Calculated properties

Crystal & Symmetry & System & Method & Remark & Result \\
\hline
Hg$_{2}$ZnSeTe$_{2}$(0 1 0) surface & Cm & d$_{slab}$ = 4.4 Å & MS1 & - & calculated energy gap 1.61 eV \\
2H delafossite CuAlO$_{2}$ & - & - & HISS & - & calculated widest DOS gap near the Fermi level E$_{F}$ 4.465 eV; calculated ε(lowest unoccupied) − ε(highest occupied) 4.465 eV \\
YFeF$_{6}$ (yttrium iron fluoride) & C2/m & (1 0 0)-oriented surface, d$_{slab}$ = 5.2 Å & PBEsol & - & IP 7.99 eV \\
intermetallic MoAl$_{5}$ & P6$_{3}$22 & Au dopant on a Mo site (AuMo), substituted fraction x = 1/8 & HSE06 & - & electronic DOS in a window of about ±0.4 eV centered on the Fermi energy 0.185 states/eV per atom \\
ZrNb$_{2}$MoS$_{8}$ (zirconium niobium molybdenum sulfide) & P3m1 & neutral S vacancy (VS) (site 6 of 8), 36-atom simulation cell & r2SCAN+rVV10 & - & average outward breathing displacement of the defect's nearest neighbours 0.350 angstrom; maximum atomic displacement in the host lattice 1.396 angstrom \\
intermetallic Rh$_{5}$Co(10$\bar{1}$0) surface & P$\bar{3}$m1 & d$_{slab}$ = 9.2 Å & AM05 & - & magnetic moment per atom 0.35 Bohr magnetons per atom \\
Sr2HgGe & Fm-3m & - & r2SCAN & - & lattice parameter a 7.804 angstrom; mass density 6.267 g/cc; mean nearest-neighbour distance 3.379 angstrom; separation of the closest pair of atoms 3.379 angstrom \\
intermetallic TaVAl & Imma & - & BLYP & - & electronic DOS in a window of about ±0.4 eV centered on the Fermi energy 0.842 states/eV per atom \\
WMoSe2Te2 & P-3m1 & Nb substituting for W, 1 in 6 & r2SCAN+rVV10 & - & lattice parameter a 3.430 angstrom; lattice parameter c 27.24 angstrom; avg. dopant–NN distance (6 neighbors) 2.598 angstrom; relative change in volume per atom 0.365 % \\
Sn$_{3}$S$_{4}$Se$_{2}$ & - & atomically thin sheet & PBEsol+D3 & - & conduction band minimum below the vacuum level 5.25 eV \\
CsAgTeS$_{3}$(0 0 1) surface & P2$_{1}$/c & d$_{slab}$ = 8.2 Å & HSE06 & - & IP 5.64 eV \\
VNiGe (vanadium nickel germanide) & Pnma & (0 1 0)-oriented surface, d$_{slab}$ = 3.6 Å & PBEsol & - & electronic DOS in a window of about ±0.2 eV centered on the Fermi energy 0.852 states/eV per atom \\
CeCoSi2 & Cmcm & Ge substituting for Si (3-fold site), 1 in 16 & HSE06 & - & electronic DOS in a window of about ±0.4 eV centered on the Fermi energy 0.541 states/eV per atom \\
Au2AsPO8 & C2 & - & N12 & doubtful: it relaxed to a cell whose proportions differ from the given one's by over 8% & average electron effective mass 4.24 m₀ \\
Mg2Cd4SSe5 & Pm & Sb substituting for Se (site 1 of 5), 1 in 10 & mBEEF & doubtful: it includes the strain energy of another functional's geometry & substitution energy E$_{sub}$ 3.00 eV \\
intermetallic CuAl$_{6}$ & R$\bar{3}$ & - & HSE06 & - & calculated energy gap 0.00 eV \\